When CsPbSb (R3m) is calculated with DFT (LDA), the harmonic mean of the directional hole effective masses is 0.211 mₑ, the G<sub>VRH</sub> is 11.22 GPa, the Young's modulus (Voigt–Reuss–Hill average) is 29.20 GPa, the elastic stiffness c11 is 38.22 GPa and the elastic stiffness c12 is 20.03 GPa.